First-principles data

Compound, Space group, Case, Functional, Result
NiCoGeSi(001) surface, P2_1, 13.8 Å thin film, PBE, mean distance to the nearest neighbour 2.343 Å; distance between the film's outermost nuclei 12.70 Å; shortest distance between two atoms 2.252 Å
AlInCu2Se4(11-20) surface, P-3m1, 5.9 Å thin film, PBE, mean distance to the nearest neighbour 2.408 Å; distance between the film's outermost nuclei 4.332 Å; shortest distance between two atoms 2.338 Å
WSSe, P-3m1, "sheet, 3 layers", PBE+D3(BJ), mean distance to the nearest neighbour 2.453 Å; height between the outermost atoms 15.82 Å; mean spacing of the layers 6.306 Å
Sn2NiPtHf2(11-20) surface, R3m, 6.6 Å thin film, PBEsol, mean distance to the nearest neighbour 2.591 Å; distance between the film's outermost nuclei 4.852 Å; shortest distance between two atoms 2.519 Å
ZnRu2Si(110) surface, P4/mmm, 6.2 Å thin film, PBEsol, mean distance to the nearest neighbour 2.484 Å; distance between the film's outermost nuclei 4.294 Å; shortest distance between two atoms 2.428 Å
ordered Zr0.5Ti0.5O2(100) surface, C2/m, 6.1 Å thin film, PBEsol, mean distance to the nearest neighbour 1.893 Å; distance between the film's outermost nuclei 4.352 Å; shortest distance between two atoms 1.773 Å
Na2ClF(110) surface, P4/mmm, 5.3 Å thin film, PBE, mean distance to the nearest neighbour 2.436 Å; distance between the film's outermost nuclei 3.246 Å; shortest distance between two atoms 2.207 Å
Cu2NiSn, Cmcm, "(001) surface, 8.7 Å film", PBE, mean distance to the nearest neighbour 2.591 Å; distance between the film's outermost nuclei 6.980 Å; shortest distance between two atoms 2.567 Å
dhcp copper(0001) surface, -, 14.5 Å thin film, PBEsol, mean distance to the nearest neighbour 2.510 Å; distance between the film's outermost nuclei 12.31 Å; shortest distance between two atoms 2.504 Å
C54 titanium disilicide(100) surface, Fddd, 3.6 Å thin film, PBEsol, mean distance to the nearest neighbour 2.454 Å; distance between the film's outermost nuclei 2.221 Å; shortest distance between two atoms 2.440 Å
GaB2As3(110) surface, Cmc2_1, 16.1 Å thin film, PBEsol, mean distance to the nearest neighbour 2.122 Å; distance between the film's outermost nuclei 14.43 Å; shortest distance between two atoms 2.001 Å
ordered Rb0.5Na0.5F(110) surface, P4/mmm, 13.2 Å thin film, r²SCAN, mean distance to the nearest neighbour 2.473 Å; distance between the film's outermost nuclei 10.91 Å; shortest distance between two atoms 2.237 Å